According to r²SCAN+rVV10, the (301) facet of orthorhombic Pt3Zn2Ga (space group Pmmm) has a work function Φ of 5.04 eV.
According to r²SCAN, the (10-13) facet of hexagonal TiNbN2 (space group P6_3/mmc) has a work function Φ of 3.30 eV.
At the r²SCAN level, the (10-10) facet of hexagonal PdPo (space group P6_3/mmc) shows a work function Φ of 4.55 eV.
At the r²SCAN level, the (100) surface of Y3Pt3InSb2 (space group Imm2) shows a work function Φ of 3.66 eV.
At the r²SCAN level, the (100) facet of orthorhombic TaNiIr (space group Pnma) (spin polarization neglected) shows a work function Φ of 4.21 eV.
At the r²SCAN level, the (191) facet of orthorhombic Li4Ag3Se (space group Cmcm) shows a work function Φ of 3.55 eV.
At the r²SCAN level, the (0001) surface of Zr3ON (space group R-3) shows a work function Φ of 4.15 eV.
At the GGA-PBEsol level, the (001) facet of monoclinic La2Nb12W3O37 (space group C2/m) shows a work function Φ of 3.14 eV.